DFT results

Co4W2NbZrTa4 in Amm2, (001)-plane biaxial strain: +1.5% | HSE06 | calculated bandgap energy 0.00 eV
spinel Ga2ZnO4 in Fd-3m | LDA (VWN) | calculated bandgap energy 2.56 eV
Al3AgAs2Te2 in P-4m2 | HSE06 | calculated bandgap energy 1.60 eV
Ba2MgS2I2 in I4/mmm | r²SCAN | calculated bandgap energy 2.78 eV
PbTa3 in Cmmm | HSE06 (remark: doubtful) | calculated bandgap energy 0.00 eV [experiment: PbTa3 (Pm-3n): band gap = 0 eV (a metal, no gap)]
TlCsO2 in R-3m, (0001)-plane biaxial strain: -0.75% | r²SCAN | calculated bandgap energy 1.47 eV
AlBAsSb in R3m | HSE06 | calculated bandgap energy 0.00 eV
AgBa2O2I in R-3m | HSE06 | calculated bandgap energy 3.91 eV